Calculated properties

At the PET-OMAD-S (machine-learned potential) level, W2MoGeSi5 in Fmm2, #42 ((001)-plane biaxial strain: +1.6%) shows a total energy per atom referenced to zero strain of 9.212 meV/atom and an average in-plane stress (tensile positive) of 6.723 GPa. According to PET-OMAD-S (machine-learned potential), Hg2SSe in Cm, #8 (under biaxial strain of +2.4% in the (010) plane, other dimensions fixed) has a total energy per atom referenced to zero strain of 10.93 meV/atom and an average in-plane stress (tensile positive) of 2.553 GPa. According to DFT (PBE), Ru4Ge3Si in R3, #146 ((11-20)-plane biaxial strain: -1%) has a total energy per atom referenced to zero strain of 3.518 meV/atom and an average in-plane stress (tensile positive) of -3.652 GPa. According to PET-OMAD-S (machine-learned potential), SiGe in Pm (+1% biaxial strain in the (001) plane) has a total energy per atom referenced to zero strain of 2.253 meV/atom and an average in-plane stress (tensile positive) of 1.676 GPa. According to PET-MAD-S 1.6 (machine-learned potential), YScAl4N6 in Cm (-1.5% biaxial strain in the (001) plane) has a total energy per atom referenced to zero strain of 4.750 meV/atom and an average in-plane stress (tensile positive) of -5.405 GPa. According to DFT-LDA, Na4Ag4Se2TeS in I4mm, #107 (uniaxial strain ∥ [100]: -0.8%) has a total energy per atom referenced to zero strain of 0.218 meV/atom and an applied uniaxial stress (σ > 0 for tension) of -0.360 GPa. According to PET-OMAD-S (machine-learned potential), MgLaTl in P-62m, #189 (uniaxial strain ∥ [11-20]: +0.8%) has a total energy per atom referenced to zero strain of -0.054 meV/atom and an applied uniaxial stress (σ > 0 for tension) of 0.331 GPa. According to MACE-MPA-0 (machine-learned potential), Pt2Si in I4/mmm (+1.2% biaxial strain in the (110) plane) (remark: doubtful) has a total energy per atom referenced to zero strain of 2.864 meV/atom and an average in-plane stress (tensile positive) of 2.498 GPa.